Computed values

When Cs<sub>5</sub>H<sub>3</sub>F<sub>2</sub> in C2/m, #12 (-1.2% biaxial strain in the (001) plane) is calculated with PBEsol, the E<sub>strain</sub> is 0.789 meV/atom and the half-trace of the in-plane stress tensor (compression negative) is -0.375 GPa.
When I<sub>2</sub>Br in C2, #5 (+3% uniaxial strain along [010]) is calculated with rVV10, the E<sub>strain</sub> is 0.268 meV/atom and the uniaxial tensile stress (negative in compression) is 0.082 GPa.
We ran PET-OMAD-S (machine-learned potential) on MgRuPdIn in F-43m, #216 (-1.6% biaxial strain in the (111) plane) and found that its E<sub>strain</sub> is 7.587 meV/atom and its half-trace of the in-plane stress tensor (compression negative) is -4.888 GPa.
We ran r2SCAN on Pb3CdS2Se2 in R3m (+1.2% shear strain between [11-20] and [1-100]) and found that its E<sub>strain</sub> is 0.229 meV/atom and its tangential stress is 0.233 GPa.